Simulation summary

optPBE-vdW run on Ga2In2STe5 (space group Cm, no. 8) finished: density of states within about 0.2 eV of the Fermi level = 0.060 states/eV per atom